Calculated properties

Within DFT (r2SCAN), an isolated 3.03 nm thick (0001) slab of N1 Ta1 (No. 187) (21 atomic layers, both faces Ta-terminated, 300 K, current along [11-20], by projection on atomic spheres) (remark: magnetic here, unlike the bulk, perhaps spuriously; functionals differ widely on its moments; another spin state competes) is found to have a ballistic conductance projected onto layer 7 from the top (Ta), normalised to the total of 1.8 %, a ballistic conductance projected onto layer 8 from the top (N), normalised to the total of 0.1 %, a ballistic conductance projected onto layer 9 from the top (Ta), normalised to the total of 1.4 %, a ballistic conductance projected onto layer 10 from the top (N), normalised to the total of 0.2 % and a ballistic conductance projected onto layer 11 from the top (Ta), normalised to the total of 1.7 %.
Within hybrid DFT (HSE06), gold on the aluminum site (AuAl) in corundum (Al2O3) (charge -1, spin 1/2, about C1 symmetry, nucleus: O with 3 Al at 1.77 to 1.88 Å and 1 Au at 2.15 Å, 2.15 Å from the atom with the most spin) is found to have a smallest-magnitude principal value of the ¹⁷O hyperfine tensor of 4.78 MHz, an intermediate-magnitude principal value of the ¹⁷O hyperfine tensor of 6.19 MHz, a largest-magnitude principal value of the ¹⁷O hyperfine tensor of 8.65 MHz and an A_iso^core(¹⁷O) of -0.93 MHz.
An O atom (bonded to 1 In, 2 Ga and 1 Zn; 3.93 Å from the defect) at interstitial H (charge -1; as a hydroxyl; nearest metals Ga at 2.3 Å, Ga at 2.4 Å, In at 2.7 Å, In at 2.8 Å and In at 3.0 Å) in amorphous multicomponent oxide with In, Ga and Zn cations in a mole ratio of 2:3:1 was studied in DFT (r2SCAN) (remark: not checked against measurements; a learned potential made the glass; metals trap two of the electrons, and in HSE06 such forms are almost never as stable as charge +1; includes a lasting rearrangement of the glass; without the cell's charged background, about 0.2 eV higher per unit of positive charge; with the core hole its sign may differ), where its O 1s binding energy shift without final-state effects, relative to the O average in the defect-free film equals 0.46 eV and its O 1s BE shift (initial state only, same atom, defective minus pristine) equals -0.09 eV.
Within r²SCAN+rVV10, one Ga atom on a free-standing 1H-MoTe2 sheet with an O impurity on one Te site of the upper surface (where it lands from above) is found to have a Bader effective charge of Ga, positive for electron loss of 0.66 e, a Ga magnetic moment (Hirshfeld) of 0.01 Bohr magnetons, a net spin moment of 1 Bohr magnetons and a distance of closest approach between Ga and O atoms of 1.99 angstrom.
Within RPBE on rescaled r²SCAN geometries, the Ni_Cu–Cl_Cu defect pair in Cu (No. 225) (108-site supercell) (remark: not checked against measurements; only an order of magnitude, with no vibrational entropy) is found to have an equilibrium log₁₀[c_pair/(c1 c2)] in dilute solution at 100 °C (c1 and c2 for unpaired atoms, all concentrations per host atom) of 1.5 and an equilibrium log₁₀[c_pair/(c1 c2)] in dilute solution at 400 °C (c1 and c2 for unpaired atoms, all concentrations per host atom) of 1.4.
Within ωB97M-V//ωB97X-D3(BJ), the gas-phase dissociation Sc(OH)(OEt)2⁻ → Sc(OH)(OEt) + OEt⁻ (remark: not checked against measurements) is found to have a reaction energy for dissociation at 0 K of 3.46 eV.
silicon at a Σ = 19 (331)[1-10] symmetrical tilt boundary in an fcc aluminum bicrystal (most stable interstitial site, one solute atom per 0.87 nm²) was studied in DFT (r2SCAN) (remark: this method missed its lab check), where its solute segregation energy, referenced to a substitutional site in bulk Al (negative values favour segregation) equals -0.19 eV.
Within ωB97X-D3(BJ), gaseous Se(NHMe)(NEtMe) (name: (ethylmethylamido)(methylamido)selenium) is found to have a Se partial atomic charge (Hirshfeld) of 0.14 e, a net Hirshfeld charge of the MeNH ligand of -0.06 e and a Hirshfeld group charge of the methylethylamido (NMeEt) ligand of -0.08 e.
Within ωB97M-V/SMD//B3LYP-D4, aq. Br2 oxidation of Zn(OH)(H2O)2-TeH (Zn-Te bond, ZnTe cluster model) (3 further explicit waters, etchant at 1 mol/L, multistep oxidation) (remark: this method missed its lab check; the metal has fewer neighbors than in many solids, so may react far more easily than its film; the metal may hold too few waters; ωB97M-V's barriers on metals are below measured ones) is found to have a free energy of activation ΔG_act (25 °C, max. rise from reactants or any prior minimum) of 15.1 kJ mol⁻¹ and a log₁₀(k_TST/s⁻¹) per bond (25 °C, [etchant] = 1 M) of 10.1.
Within RPBE, Pt2Si (I4/mmm) (in tension along [100], other stresses relaxed) is found to have a σ_true at 11.2% tensile strain of 13.3 GPa.
Within hybrid DFT (HSE06), cobalt on a lattice site (CoC) in cubic diamond (C) (net spin 2 μB at charge -1 and 3 μB at charge -2) (remark: such values missed their lab check) is found to have a PL FWHM (0 K, electron capture, initial charge -1) of 0.27 eV and a 0 K emission peak width (FWHM) for capture of a VBM hole by the -2 charge state of 0.25 eV.
Within harmonic transition-state theory on rev-vdW-DF2, the conversion of adsorbed CH2CHCHO and adsorbed oxygen into adsorbed CH2CHCO and adsorbed OH on Ni(111) (remark: this method missed its lab check on barriers) is found to have a 200 °C forward rate constant per site at unit coverages, log10(k/s⁻¹) of 0.5, a 300 °C forward rate constant per site at unit coverages, log10(k/s⁻¹) of 2.8, a 400 °C forward rate constant per site at unit coverages, log10(k/s⁻¹) of 4.3 and a log10 of the reverse rate constant in s⁻¹ at 300 °C, per site at unit coverages of 3.5.
The etch step (*O)2Si(CH3)2 + HF(g) + NH3(g) → (*O)SiF(CH3)2 + *OH + NH3(g) (HF breaking the Si-O back bond, with NH3 as the proton's relay) on amorphous SiO2 with a surface Si-CH3 density of 4.1 nm⁻² (at the Si that starts bonded to O at 1.64, O at 1.65, C at 1.84 and C at 1.85 Å, whose 1.64 Å bond breaks, 1.45 nm² cell) was studied in RPBE//r²SCAN+rVV10 (remark: r2SCAN+rVV10 missed its lab check on barriers; may include the release of crowding strain; one patch of a glass that a learned potential made; one site of one small amorphous model), where its E_act (adsorbed reactants → TS) equals 1.23 eV, its saddle-point energy relative to the separated-reactant asymptote equals 0.72 eV and its reverse barrier from the adsorbed products equals 1.35 eV.
Within LAK on r²SCAN geometries, a Ga atom (bonded to 4 O; to 5 O without the defect; 2.96 Å from the defect) at an O vacancy holding two H (charge +2; as one H on metal and a hydroxyl; the missing O was bonded to 2 Ga and 1 Zn; nearest metals Ga at 1.5 Å, Zn at 2.4 Å, Ga at 2.5 Å, Zn at 3.1 Å and Zn at 3.3 Å) in a-Ga-Zn-O (cation ratio Ga:Zn = 1:1) (remark: such values missed their lab check; a learned potential made the glass) is found to have a C_Q (e²qQ/h) of ⁷¹Ga of -28.5 MHz.
Within a mean-field microkinetic model on RPBE//rev-vdW-DF2 (worse than guessing on published processes), thermal ALD of CoSi2 on Co/Si-terminated CoSi2(110) using CoCl2, SiH4 and H2 in sequence (doses: 10 Pa for 2 s then 100 Pa for 10 s then 100 Pa for 10 s, with 5 s purges) (remark: this model missed its lab check; growth may be false or begin too cold, as the functionals may put it too far downhill; growth from the precursor alone may be false; self-limited growth; the amount may depend on the film's assumed reach) is found to have a net growth per cycle of cobalt at a deposition temperature of 400 °C of 27 atoms/nm² and a net growth per cycle of silicon at a deposition temperature of 400 °C of 55 atoms/nm².
Within hybrid DFT (HSE06), the hydrogen–tungsten complex (H_i–W_Hf) in ordered Hf0.5Zr0.5O2 (No. 7) (net spin 2 μB at charge +1 and 1 μB at charge 0, in a metastable form at charge +1) (remark: a lower electronic state was found; such values missed their lab check) is found to have a Franck–Condon relaxation energy in charge state +1 after a vertical transition from charge state 0 of 3.13 eV.